{"compound": "Nb-doped In₂O₃ (Ia-3, 9.5×10²⁰ cm⁻³, 3.12% of In sites substituted)", "system": "ordered array of neutral impurities, 6 nearest-neighbor O, pure host's r2SCAN lattice, local symmetry 2, spin-orbit coupling neglected", "method": "r2SCAN meta-GGA", "remark": "not checked against measurements; another form is close in energy, and other methods may prefer it", "Bloch character of the unfolded band at the Fermi energy [%]": 69, "Nb-projected weight of the band at EF [%]": 15, "contribution of the replaced host atom to the band at the Fermi surface before doping [%]": 1.7}
{"compound": "Si3Ge (P-4m2) with In on 1.56% of the Ge sites (1.9×10²⁰ cm⁻³)", "system": "ordered alloy, periodic array of neutral dopants, at the undoped r2SCAN lattice, no spin-orbit coupling", "method": "TASK on r2SCAN geometries", "remark": "not checked against measurements", "Bloch character of the unfolded band at the Fermi energy [%]": 68, "In-projected weight of the band at EF [%]": 5.1, "contribution of the replaced host atom to the band at the Fermi surface before doping [%]": 0.6}
{"compound": "2H-MoS₂ (space group P63/mmc) doped with 2.3×10²¹ cm⁻³ arsenic occupying 6.25% of the sulfur sites", "system": "layered bulk crystal, periodic neutral dopants, pristine r2SCAN+rVV10 cell, no SOC", "method": "TASK on r2SCAN+rVV10 geometries", "remark": "not checked against measurements; the band is ill-defined at some k-points", "Bloch character of the unfolded band at the Fermi energy [%]": 59, "As-projected weight of the band at EF [%]": 9.6, "contribution of the replaced host atom to the band at the Fermi surface before doping [%]": 2.3}
{"compound": "In₂O₃:Ti (Ia-3, 6.25% of In sites, [Ti] = 1.9×10²¹ cm⁻³)", "system": "ordered array of neutral impurities, 6 nearest-neighbor O, pure host's r2SCAN lattice, local symmetry 2, spin-orbit coupling neglected", "method": "LAK on r2SCAN geometries", "remark": "not checked against measurements; another form is close in energy, and other methods may prefer it", "Bloch character of the unfolded band at the Fermi energy [%]": 65, "Ti-projected weight of the band at EF [%]": 21, "contribution of the replaced host atom to the band at the Fermi surface before doping [%]": 3.4}
{"compound": "crystalline germanium (Fd-3m) with 3.4×10²⁰ cm⁻³ of bismuth impurities occupying 0.781% of the lattice sites", "system": "neutral dopants arranged periodically, fixed undoped r2SCAN cell, without spin-orbit interaction, Ec evaluated at L", "method": "LAK on r2SCAN geometries", "remark": "not checked against measurements", "Bloch character of the unfolded band at the Fermi energy [%]": 69, "Bi-projected weight of the band at EF [%]": 6.7, "contribution of the replaced host atom to the band at the Fermi surface before doping [%]": 0.8}
{"compound": "R3m InGaZnO₄ with 11.1% of the In atoms replaced by W (1.4×10²¹ cm⁻³)", "system": "Ga/Zn layer-ordered crystal, periodic neutral dopants on Cs sites, pristine r2SCAN cell, no SOC", "method": "LAK on r2SCAN geometries", "remark": "not checked against measurements; dopant states pin the Fermi level, so the carrier count is an estimate", "spectral weight kept by the unfolded band (conduction band, at the level that 0.5 electrons per dopant would reach) [%]": 82, "share of the band on W (conduction band, at the level that 0.5 electrons per dopant would reach) [%]": 12, "share of the band on the replaced atom before doping (conduction band, at the level that 0.5 electrons per dopant would reach) [%]": 3.0}
{"compound": "B-substituted 4H-SiC (P63mc, 2.08% of C atoms replaced, dopant density 1.0×10²¹ cm⁻³)", "system": "ordered neutral k-site dopants, 4 Si neighbors, undoped-host lattice (r2SCAN), site sym. 3m, w/o SOC", "method": "r2SCAN meta-GGA", "remark": "not checked against measurements; another form is close in energy, and other methods may prefer it", "Bloch character of the unfolded band at the Fermi energy [%]": 61, "B-projected weight of the band at EF [%]": 14, "contribution of the replaced host atom to the band at the Fermi surface before doping [%]": 1.5}
{"compound": "Tl-substituted SiGe (F-43m, Ge-site dopant fraction 6.25%, dopant concentration 1.5×10²¹ cm⁻³)", "system": "long-range-ordered alloy, regularly spaced neutral dopants, constrained to the pristine r2SCAN cell, no SO coupling", "method": "LAK on r2SCAN geometries", "remark": "not checked against measurements", "Bloch character of the unfolded band at the Fermi energy [%]": 63, "Tl-projected weight of the band at EF [%]": 12, "contribution of the replaced host atom to the band at the Fermi surface before doping [%]": 3.6}
{"compound": "Si₃Ge (space group P-4m2) with 4.17% of the Si atoms replaced by In (1.5×10²¹ cm⁻³)", "system": "ordered alloy, periodic array of neutral dopants, site beside 2 Si and 2 Ge, at the undoped r2SCAN lattice, site symmetry mm2, no spin-orbit coupling", "method": "r2SCAN meta-GGA", "remark": "not checked against measurements; another form is close in energy, and other methods may prefer it", "Bloch character of the unfolded band at the Fermi energy [%]": 64, "In-projected weight of the band at EF [%]": 12, "contribution of the replaced host atom to the band at the Fermi surface before doping [%]": 2.8}
{"compound": "3C-SiC (F-43m) containing 3.0×10²¹ cm⁻³ of substitutional Sb_C (6.25% of the C sublattice)", "system": "periodic neutral impurities, r2SCAN lattice of the undoped host, spin-orbit coupling neglected", "method": "TASK on r2SCAN geometries", "remark": "not checked against measurements", "Bloch character of the unfolded band at the Fermi energy [%]": 68, "Sb-projected weight of the band at EF [%]": 9.6, "contribution of the replaced host atom to the band at the Fermi surface before doping [%]": 1.6}
{"compound": "4H-SiC (space group P6₃mc) with 0.781% of the C atoms replaced by As (3.8×10²⁰ cm⁻³)", "system": "uncharged dopants in a regular array, each on a hexagonal site next to 4 silicon atoms, r2SCAN lattice as before doping, 3m symmetry at the dopant, SOC ignored", "method": "TASK on r2SCAN geometries", "remark": "not checked against measurements; another form is close in energy, and other methods may prefer it", "Bloch character of the unfolded band at the Fermi energy [%]": 69, "As-projected weight of the band at EF [%]": 1.8, "contribution of the replaced host atom to the band at the Fermi surface before doping [%]": 0.2}
{"compound": "SnO₂:As (P42/mnm, 6.25% of the Sn sublattice, [As] = 1.7×10²¹ cm⁻³)", "system": "periodic neutral impurities, r2SCAN lattice of the undoped host, spin-orbit coupling neglected", "method": "TASK on r2SCAN geometries", "remark": "not checked against measurements", "Bloch character of the unfolded band at the Fermi energy [%]": 51, "As-projected weight of the band at EF [%]": 23, "contribution of the replaced host atom to the band at the Fermi surface before doping [%]": 3.3}